First-principles data

Zn5O4 (P-4m2, No. 115) by r²SCAN -> formation energy from the elements -1.42 eV/atom
BaZnSi3 (Pnma, No. 62) by r2SCAN+rVV10 -> formation energy from the elements -0.31 eV/atom
Cu3VO6 (P-1, No. 2) by r²SCAN -> formation energy from the elements -1.32 eV/atom
Ga3SbAs2 (C2) by r2SCAN+rVV10 -> formation energy from the elements -0.34 eV/atom
MoTcBr7 (P-1, No. 2) by r2SCAN+rVV10 -> formation energy from the elements -0.62 eV/atom
Pt3Se2 (P21/m) by r2SCAN+rVV10 -> formation energy from the elements -0.23 eV/atom
Cu6In (P3m1) by r²SCAN -> formation energy from the elements 0.00 eV/atom
AgGeSiTe4 (C2/m, No. 12) by r2SCAN+rVV10 -> formation energy from the elements -0.07 eV/atom
Ti2V3P5 (R-3m, No. 166) by r2SCAN+rVV10 -> formation energy from the elements -1.07 eV/atom
W2CuSn (R-3m, No. 166) by r²SCAN -> formation energy from the elements 0.09 eV/atom
Sc2WN4 (Pbam, No. 55) by r²SCAN -> formation energy from the elements -1.35 eV/atom
AuGaZrO4 (C2/c, No. 15) by r2SCAN+rVV10 -> formation energy from the elements -2.32 eV/atom
YC3N5 (P-1, No. 2) by r2SCAN+rVV10 -> formation energy from the elements -0.55 eV/atom
Zn2SeS (Pna2_1, No. 33) by HSE06 -> formation energy from the elements -0.92 eV/atom
SiP2ON4 (P21), no spin by r2SCAN+rVV10 -> formation energy from the elements -0.85 eV/atom
GeTa2Te6 (P-1, No. 2) by r2SCAN+rVV10 -> formation energy from the elements -0.29 eV/atom